Computed values

ZrCo₅Zn₇ in Imm2 was studied in r2SCAN + spin-orbit coupling, where its orbital moments (spins along c, Zr) equals -0.002 μB and its orbital moments (spins along b, Zr) equals 0.003 μB.